| Crystal | Case | Theory | Remark | Share of O in the valence band edge | Share of Ti in the conduction band edge |
|---|---|---|---|---|---|
| rutile-based superlattice of TiO2 and SnO2 layered parallel to the (101) plane | 3 and 1 cation planes in turn, stress-free, space group Pc | r2SCAN+rVV10 | not checked against measurements; the rutile cell can't hold a distortion that may lower it | 0.98 | 0.96 |